| compound | symmetry | theory | mean Bader charge (Ca) [e] | mean Bader charge (Ga) [e] | mean Bader charge (Si) [e] | mean Bader charge (O) [e] |
|---|---|---|---|---|---|---|
| CaGa2SiO6 | C2/c | DFT (r2SCAN) | 1.65 | 1.97 | 3.33 | -1.49 |